BaO<sub>2</sub>STi [P4/mmm] was studied in LAK, where its calculated electronic band gap equals 0.99 eV.